First-principles data

| Compound | Symmetry | System | Functional | Electron affinity [eV] |
|---|---|---|---|---|
| Cs2OsO2Cl4(100) surface | I4/mmm | 10.8 Å slab | GGA-PBEsol | 4.5 |
| K2MgH3F(010) surface | Immm | 10.1 Å slab | GGA-PBEsol | 1.0 |
| Cd5S2SeTe2(010) surface | Cm | 6.5 Å slab | HSE | 3.7 |
| InGa3N3As(010) surface | Cm | 8.7 Å slab | optB88-vdW | 4.9 |
| ordered ReSe0.5Te1.5 | P-1 | freestanding sheet, number of layers: 2 | rev-vdW-DF2 | 3.9 |
| In2TiF6 | C2/m | (010) surface, 3.8 Å film | r²SCAN | 4.1 |
| ordered Cd0.8Hg0.2Te(100) surface | I-4m2 | 6.9 Å slab | r2SCAN+D3(BJ)-ATM | 3.8 |
| HfTiS4 | P21 | (100) surface, 5.8 Å film | HSE | 5.1 |
| ordered Ga0.4Al0.6Sb(100) surface | I-4m2 | 8.7 Å slab | HISS | 3.9 |
| K2Li2SnTe4(110) surface | Fmm2 | 8.6 Å slab | r²SCAN | 4.0 |
| AgZnVO4 | I-4 | (100) surface, 12.6 Å film | mBEEF | 4.8 |
| CsHS | I4/m | (101) surface, 18.0 Å film | r²SCAN | 0.8 |
| LaAgInGa(110) surface | F-43m | 5.0 Å slab | MS-B86bl | 3.2 |
| LiVF4 | Cmmm | (010) surface, 10.0 Å film | rMS-RPBEl | 5.2 |
| Rb2KAs(11-20) surface | P63/mmc | 14.6 Å slab | rMS-RPBEl | 2.1 |
| Rb2AgCoCl6(10-10) surface | P-3m1 | 17.8 Å slab | r²SCAN | 4.0 |